DFT results

DFT-PBE gives a neutral Zr vacancy in BaZrO3 (space group I4/mcm) (30-atom cell) (remark: doubtful: the moment doesn't fit the electron count, so bands are partly filled on this k-mesh) a M_tot per cell of 1.751 μB and a maximum spin magnetic moment on a single atom of 0.331 μB.
PBE+D3(BJ) predicts that a free-standing 2D crystal of trigonal ordered GaTe0.5Se0.5 (space group P3m1, no. 156) (1L) has an energy of cleavage of 0.31 J m-2.
EAM (force field) predicts that the (110) surface of Fe2PtNi (space group Pmmm) (4.2 Å film) has a surface formation energy of 2.13 J m-2.
HSEsol predicts that monoclinic ordered Ga0.75Al0.25N (space group Cm, no. 8) has a calculated bandgap of 3.65 eV. In experiments on Ga0.75Al0.25N (alloy), the optical gap is 4.2 eV (film, nanostructure, 10 K, approximate absorption edge, waveguide layer in GaN quantum dot heterostructure, photoluminescence excitation).
DFT-HSE06 predicts that the (001) surface plane of rutile TiO2 (space group P4_2/mnm, no. 136) (7.4 Å thick film) has a calculated bandgap of 3.14 eV. When bulk TiO2 (rutile, P42/mnm) is measured, the band gap is 3.05 eV (298 K).
DFT-PBE gives the (010) surface plane of orthorhombic CoWP (space group Pnma, no. 62) (7.5 Å thick film) a ⟨d_NN⟩ of 2.293 Å, a separation of the film's two opposite outermost atomic planes of 5.820 Å and a minimum interatomic distance of 2.208 Å.
PET-OMat-S (machine-learned potential) gives Si_i (q = 0) in tetragonal CoNiSi4 (space group P4/mmm, no. 123) (pure-element reservoirs, 24-atom supercell) a defect formation enthalpy ΔH_f of 3.63 eV.
DFT-r2SCAN predicts that Ge_Si in alpha-quartz SiO2 (1/9 substitution) (remark: doubtful: it includes the strain energy of another functional's geometry) has an energy of substitution of 4.10 eV.
DFT-PBE gives the (110) surface of Ba2YNbO6 (space group Fm-3m) (12.0 Å film) a surface formation energy of 1.15 J m-2.
DFT-HSE06 gives HfTiCl8 (space group P-1) a calculated bandgap of 3.75 eV.
MACE-MPA-0+D3(BJ) (machine-learned potential) predicts that the (001) surface plane of monoclinic ordered Ge0.5Si0.5O2 (space group P2_1/c, no. 14) (4.7 Å thick film) has a surface formation energy of 1.31 J m-2.
SevenNet-l3i5 (machine-learned potential) gives tetragonal LiCu2P2 (space group I4/mmm, no. 139) an enthalpy of formation of -0.32 eV atom⁻¹.